Computed values

Compound	Case	Theory	Remark	r(O-C) [angstrom]	Perpendicular height above the outermost heavy atom of the adsorbate-free substrate [angstrom]
a-SiO₂ (4.1 OH/nm²)	O atom (in a molecule with no bond to the surface; bonded to C; one of 6 alike) of intact adsorbed W(CO)6, coverage 0.69 per nm²	r2SCAN+rVV10	one small patch, and a learned potential made the glass; the surface is metastable, as it has a lower form	1.14	3.7